DFT results

cubic BaSrUNiO6 (space group F-43m, No. 216) by PBEsol+U (remark: doubtful: the cell and its end members may not have kept one structure) -> alloy formation enthalpy from the Fm-3m parent compounds Ba2UNiO6 and Sr2UNiO6 3.891 meV atom⁻¹